DFT results

compound & space group & functional & result \\
\hline
Y$_2$FeGaC & P4/mmm, #123 & r²SCAN & unscreened plasma frequency 2.96 eV; square root of the mean-square Fermi velocity 3.95 ×10⁵ m/s; figure of merit ρ$_{0λ}$ 23.0 ×10⁻¹⁶ Ω m²; plasma frequency along the direction where it is lowest 2.95 eV; maximum plasma energy ħω_p 3.00 eV; ρλ product along the best axis 22.7 ×10⁻¹⁶ Ω m² \\
SrLaMg$_2$Co & P4/mmm, #123 & r²SCAN & unscreened plasma frequency 3.02 eV; square root of the mean-square Fermi velocity 4.35 ×10⁵ m/s; figure of merit ρ$_{0λ}$ 25.1 ×10⁻¹⁶ Ω m²; plasma frequency along the direction where it is lowest 2.46 eV; maximum plasma energy ħω_p 3.90 eV; ρλ product along the best axis 15.3 ×10⁻¹⁶ Ω m² \\
YScSe$_2$ & R3m, #160 & r²SCAN & unscreened plasma frequency 1.68 eV; square root of the mean-square Fermi velocity 3.14 ×10⁵ m/s; figure of merit ρ$_{0λ}$ 57.0 ×10⁻¹⁶ Ω m²; plasma frequency along the direction where it is lowest 1.45 eV; maximum plasma energy ħω_p 1.78 eV; ρλ product along the best axis 51.3 ×10⁻¹⁶ Ω m² \\
Nb2Ni3Ga & P63/mmc & r²SCAN & unscreened plasma frequency 3.23 eV; square root of the mean-square Fermi velocity 2.39 ×10⁵ m/s; figure of merit ρ$_{0λ}$ 12.9 ×10⁻¹⁶ Ω m²; plasma frequency along the direction where it is lowest 3.13 eV; maximum plasma energy ħω_p 3.42 eV; ρλ product along the best axis 11.6 ×10⁻¹⁶ Ω m² \\
Th$_2$Ga$_2$Te & R$\bar{3}$m, #166 & r2SCAN+rVV10 & unscreened plasma frequency 3.16 eV; square root of the mean-square Fermi velocity 4.68 ×10⁵ m/s; figure of merit ρ$_{0λ}$ 24.9 ×10⁻¹⁶ Ω m²; plasma frequency along the direction where it is lowest 2.14 eV; maximum plasma energy ħω_p 3.56 eV; ρλ product along the best axis 20.5 ×10⁻¹⁶ Ω m² \\
La$_2$PdZn$_4$Al$_3$ & P$\bar{4}$m2, #115 & r²SCAN & unscreened plasma frequency 4.17 eV; square root of the mean-square Fermi velocity 5.87 ×10⁵ m/s; figure of merit ρ$_{0λ}$ 18.1 ×10⁻¹⁶ Ω m²; plasma frequency along the direction where it is lowest 4.07 eV; maximum plasma energy ħω_p 4.22 eV; ρλ product along the best axis 17.5 ×10⁻¹⁶ Ω m² \\
TiZn$_2$ & Fd$\bar{3}$m, #227 & r²SCAN & unscreened plasma frequency 4.11 eV; square root of the mean-square Fermi velocity 4.77 ×10⁵ m/s; figure of merit ρ$_{0λ}$ 14.4 ×10⁻¹⁶ Ω m²; spin polarization P of the electric current 4 % \\
Hf$_4$AuGa$_3$ & Pmm2, #25 & r²SCAN & unscreened plasma frequency 3.55 eV; square root of the mean-square Fermi velocity 3.74 ×10⁵ m/s; figure of merit ρ$_{0λ}$ 15.4 ×10⁻¹⁶ Ω m²; plasma frequency along the direction where it is lowest 1.93 eV; maximum plasma energy ħω_p 4.66 eV; ρλ product along the best axis 9.14 ×10⁻¹⁶ Ω m² \\
CaYCu$_3$ & Cmcm, #63 & r²SCAN & unscreened plasma frequency 4.28 eV; square root of the mean-square Fermi velocity 4.76 ×10⁵ m/s; figure of merit ρ$_{0λ}$ 14.4 ×10⁻¹⁶ Ω m²; plasma frequency along the direction where it is lowest 3.86 eV; maximum plasma energy ħω_p 4.85 eV; ρλ product along the best axis 11.5 ×10⁻¹⁶ Ω m² \\
HfZr$_3$Sn$_2$N$_2$ & P3m1, #156 & r²SCAN & unscreened plasma frequency 5.40 eV; square root of the mean-square Fermi velocity 6.68 ×10⁵ m/s; figure of merit ρ$_{0λ}$ 12.2 ×10⁻¹⁶ Ω m²; plasma frequency along the direction where it is lowest 3.37 eV; maximum plasma energy ħω_p 6.17 eV; ρλ product along the best axis 9.44 ×10⁻¹⁶ Ω m² \\
Ba$_4$AlAs$_4$ & P4$_2$/nmc, #137 & r2SCAN+rVV10 & unscreened plasma frequency 1.68 eV; square root of the mean-square Fermi velocity 1.95 ×10⁵ m/s; figure of merit ρ$_{0λ}$ 35.4 ×10⁻¹⁶ Ω m²; plasma frequency along the direction where it is lowest 1.64 eV; maximum plasma energy ħω_p 1.70 eV; ρλ product along the best axis 35.0 ×10⁻¹⁶ Ω m² \\
RuCuZnAl & Pmmm, #47 & r²SCAN & unscreened plasma frequency 5.49 eV; square root of the mean-square Fermi velocity 6.92 ×10⁵ m/s; figure of merit ρ$_{0λ}$ 12.2 ×10⁻¹⁶ Ω m²; plasma frequency along the direction where it is lowest 4.77 eV; maximum plasma energy ħω_p 6.36 eV; ρλ product along the best axis 9.94 ×10⁻¹⁶ Ω m² \\